Simulation summary

When interstitial F in amorphous In-Zn-O with an In/Zn atomic ratio of 2/1 (fluoride site in the -1 state, F–cation distances 1.99 Å (Zn), 2.17 Å (Zn), 2.55 Å (In), EF at the CB edge, w.r.t. ½F2) is calculated with DFT (r2SCAN) (remark: a learned potential made the glass; not checked against measurements; one site in one model), the ΔEf (charge -1) is -2.92 eV.
We ran HISS on interstitial F in amorphous In-Ga-Zn oxide (In:Ga:Zn = 2:1:1) (at a site where it rests at charge -1 as a fluoride ion, with F bonded to Ga at 1.99 Å, In at 2.19 Å, Fermi level at the conduction band minimum, against ½F2) (remark: a learned potential made the glass; not checked against measurements; one site in one model) and found that its ΔEf (charge -1) is -3.54 eV.
When Co(cyclo[CCHCHCHCH]) adsorbed on Co/Si-terminated CoSi(100) precovered with 15.4 Si per nm² (1.17 nm² cell) is calculated with RPBE//rev-vdW-DF2 (remark: the same calculation in rev-vdW-DF2 missed its lab check on clean surfaces; the surface itself rearranges), the formation energy relative to Co(s), CH4(g) and H2(g) is 5.74 eV and the shift in adsorption energy vs. the clean surface (positive if weaker) is -0.85 eV.
We ran optB88-vdW//rev-vdW-DF2 on cyclo[CH2CH2CHCHCH] adsorbed on Co(0001) (remark: the same calculation in rev-vdW-DF2 missed its lab check) and found that its formation energy ΔEf with respect to gaseous CH4 and H2 is 4.20 eV.
We ran DFT (r2SCAN) on interstitial O in amorphous In-Zn-O with an In/Zn atomic ratio of 1/3 (at a site where it rests at charge 0 as a peroxide ion, with O bonded to Zn at 2.08 Å, In at 2.27 Å, and O bonded to Zn at 2.02 Å, Zn at 2.02 Å, Zn at 2.05 Å, Fermi level at the conduction band minimum, against ½O2) (remark: a learned potential made the glass; not checked against measurements, and a related check on crystals missed; one site in one model; includes a lasting rearrangement of the glass) and found that its ΔEf (charge -2) is -0.10 eV.
We ran rev-vdW-DF2 on ScCl on Al/Sc-terminated Al3Sc(111) with 13.8 preadsorbed Al atoms/nm² (periodic surface cell of 1.16 square nanometres) (remark: this method missed its lab check on clean surfaces) and found that its formation energy relative to Sc(s), HCl(g) and H2(g) is -1.88 eV and its shift in adsorption energy vs. the clean surface (positive if weaker) is 0.42 eV.
We ran RPBE//rev-vdW-DF2 on CCHC(O)CHCC* on Mo(110) (remark: the same calculation in rev-vdW-DF2 missed its lab check) and found that its formation energy relative to CH4(g), H2O(g) and H2(g) is 7.24 eV.
We ran r²SCAN+rVV10//rev-vdW-DF2 on Mo(HN(CH3)2)(NH2) adsorbed on Mo/N-terminated β-Mo2N(001) (remark: the same calculation in rev-vdW-DF2 missed its lab check) and found that its ΔE_form (ref. Mo(s), CH4(g), NH3(g), H2(g)) is 1.01 eV.
When SiH3SiH2 adspecies on the Si termination of C54 TiSi2(111) is calculated with rev-vdW-DF2 (remark: this method missed its lab check), the formation energy ΔEf with respect to gaseous SiH4 and H2 is -0.53 eV.
We ran hybrid DFT (HSE06) on F_O in low-density a-InGaZnO4 (5.24 g/cm³) (site: O, original coordination: 2 Ga (1.82, 1.89 Å) + 1 Zn (2.03 Å), Fermi level: CBM, reference states: ½F2 and ½O2) (remark: a learned potential made the glass; not checked against measurements; one site in one model; includes a lasting rearrangement of the glass) and found that its ΔEf (charge -1) is 0.28 eV.
When oxygen interstitial (O_i) in a-In-Ga-Zn-O with In:Ga:Zn = 5:1:6 (at a site where it rests at charge 0 as a peroxide ion, with O bonded to In at 2.20 Å, In at 2.28 Å, In at 2.55 Å, and O bonded to In at 2.23 Å, In at 2.28 Å, Zn at 2.40 Å, Fermi level at the conduction band minimum, against ½O2) is calculated with HISS (remark: a learned potential made the glass; not checked against measurements, and a related check on crystals missed; one site in one model), the ΔEf (charge 0) is 0.71 eV.
When CH2C(CH)OH* on Ni(111) is calculated with optB88-vdW//rev-vdW-DF2 (remark: the same calculation in rev-vdW-DF2 missed its lab check), the formation energy relative to CH4(g), H2O(g) and H2(g) is 3.10 eV.
When chlorine interstitial (Cl_i) in a-In-Ga-Zn-O with In:Ga:Zn = 1:4:1 (site where the -1 charge state is a chloride anion, Cl coordinated to one Zn at 2.46 Å and two In at 2.79 and 2.89 Å, EF at the conduction band edge, with respect to 1/2 Cl2) is calculated with HISS (remark: a learned potential made the glass; not checked against measurements; one site in one model; includes a lasting rearrangement of the glass), the ΔEf (charge -1) is -1.21 eV.
We ran r²SCAN+rVV10//rev-vdW-DF2 on adsorbed Ta[N(CH3)2]4 on the silicon-terminated (10-12) surface of TaSi2 (remark: the same calculation in rev-vdW-DF2 missed its lab check) and found that its ΔE_form (ref. Ta(s), CH4(g), NH3(g), H2(g)) is 5.51 eV.
We ran HISS on As on Ga's site near the interface of Al2O3 on As-terminated In0.5Ga0.5As(001) (2.2 Å into the In0.5Ga0.5As from interface 2, the lower As-terminated (001) face of In0.5Ga0.5As against Al2O3, at a site bonded to 4 As, Fermi level at the VBM of In0.5Ga0.5As, against grey As and α-Ga) (remark: one site in one model; includes a wider rearrangement of the stack; a hybrid's energy for a metal is a doubtful reference; not checked against measurements) and found that its ΔEf, charge state +2 is 0.79 eV.
We ran DD-PBE0 on Cl_O in amorphous Ga-Zn oxide (Ga:Zn = 1:2) (site: O, original coordination: 2 Ga (1.83, 1.85 Å) + 1 Zn (1.99 Å), Fermi level: CBM, reference states: ½Cl2 and ½O2) (remark: a learned potential made the glass; not checked against measurements; one site in one model; includes a lasting rearrangement of the glass) and found that its ΔEf (charge +1) is 2.76 eV and its ΔEf (charge -1) is 3.29 eV.